Computed values

p(2×2)-O/Ir(111) (0.25 ML, fcc hollow), Si atom (in C4H12NSi; bonded to N and 2 C, and to O of the surface) of reacted SiMe3(NMe2) (split into C4H12NSi (on Ir and O) and CH3 (on O)), θ = 0.98 nm⁻² by PBEsol ΔSCF on r²SCAN+rVV10 geometries (remark: its lab check passed, but had no case like this; other products may be lower) => core-level Si 2p3/2 binding energy (from the Fermi level, calibrated to one measured line) 101.57 eV